DFT results

| Compound | System | Functional | Remark | Result |
|---|---|---|---|---|
| gaseous NbF5 | name: niobium pentafluoride | r²SCAN-D4//ωB97X-D3(BJ) | not checked against measurements | IE_v 13.97 eV; first adiabatic ionization energy 13.21 eV; EA (vertical) 0.81 eV; AEA 1.54 eV; first VDE of the corresponding monoanion 2.10 eV |
| gaseous InH2(tBu) | name: (tert-butyl)dihydridoindium | PBE0-D3(BJ)//ωB97X-D3(BJ) | not checked against measurements | IE_v 8.36 eV; first adiabatic ionization energy 7.38 eV; EA (vertical) 0.25 eV; AEA 0.61 eV; first VDE of the corresponding monoanion 1.25 eV |
| gaseous IrBr(CO)2 | name: bromodicarbonyliridium | r²SCAN-D4//ωB97X-D3(BJ) | not checked against measurements | IE_v 9.41 eV; first adiabatic ionization energy 9.26 eV; EA (vertical) 1.68 eV; AEA 2.21 eV; first VDE of the corresponding monoanion 2.66 eV |
| gaseous CClBr | name: bromochloromethylene | r²SCAN-D4//ωB97X-D3(BJ) | this method's mean absolute error is over its lab check's limit | IE_v 9.51 eV |